| compound | space group | case | theory | remark | result |
|---|---|---|---|---|---|
| HfO2/nitrided SiO2 on Si(001) | - | N atom (bonded to 1 Si at 1.73 Å and 3 Hf at 2.23 to 2.42 Å; 0.3 Å into the amorphous HfO2 from the SiO2/HfO2 interface nearest the channel's upper face) in a stack | r2SCAN ΔSCF on HSE06 geometries | atoms' shifts narrowly missed their lab check; one small model of the interface | binding energy of the nitrogen 1s core level with respect to the top of the silicon valence band, calibrated on one measured line 396.47 eV |
| GaP | F-43m | interstitial Li at the antiphase boundary on (110), after sliding sideways from the ideal structure, charge +1 | PBEsol on rescaled r2SCAN geometries (VASP) | not checked against measurements | segregation energy at the lowest-energy site in the fault (negative = bound) 0.138 eV; minimum segregation energy among sites near the fault, negative if attractive -0.011 eV |